Task: estimate the LC-ωPBE-D3(BJ)/SMD//B3LYP-D4 with no outer waters result for the aqueous conversion of [In(HSO4)(H2O)5]²⁺ (octahedral, singlet, ligand bound by 1 sulfuryl O, protonated at sulfuryl O) to [In(HSO4)(H2O)6]²⁺ (capped trigonal prismatic, singlet, ligand bound by 1 sulfuryl O, protonated at sulfuryl O) (balanced by liquid water; ligand, in any protonation state: sulfate) (remark: not checked against measurements).
Answer: Gibbs energy change under standard-state conditions at 25 °C 24.2 kJ mol⁻¹

Q: What does ωB97X-D3(BJ) give for the first-order saddle point along the gas-phase silylation pathway from BCl3 + SiH4 to BCl2SiH3 + HCl (on the singlet surface)?
A: The breaking boron–chlorine bond distance is 2.19 Å, the Mayer bond order (MBO) of the B–Cl bond being broken is 0.60, the breaking hydrogen–silicon bond distance is 1.94 Å, the Mayer bond order (MBO) of the H–Si bond being broken is 0.21, the forming B–Si bond length is 2.13 Å and the Mayer bond index for the forming B-Si bond is 0.72.

Q: What does ωB97X-D3(BJ) give for gaseous TiOI2 (name: diiodooxotitanium)?
A: The zero-point energy is 0.127 eV.

Q: What does r²SCAN give for an O atom (bonded to 3 In and 1 Zn; 3.52 Å from the defect) at an O vacancy (charge +2; the missing O was bonded to 1 Ga and 2 Zn; nearest metals Zn at 2.3 Å, Ga at 2.3 Å, Ga at 3.0 Å, Zn at 3.2 Å and Ga at 3.8 Å) in low-density a-InGaZnO4 model with ρ = 5.53 g·cm⁻³ (remark: such values missed their lab check; a learned potential made the glass; includes a lasting rearrangement of the glass)?
A: The ¹⁷O quadrupolar coupling constant C_Q is -3.33 MHz and the EFG asymmetry parameter η is 0.52.